Simulation summary

| Formula | System | Method | Remark | Structural relaxation energy of the q = 0 state from the atomic positions of the q = -1 state [eV] | S (q = 0, from the q = -1 geometry) |
|---|---|---|---|---|---|
| baddeleyite-type HfO2 | strontium-on-hafnium substitution, total spin moment of 0 μB in the 0 charge state and 1 μB in the -1 charge state, with a metastable structure in the 0 charge state | r²SCAN | one charge is never the lowest (negative U); from an extrapolated curve; such values missed their lab check | 4.48 | 110 |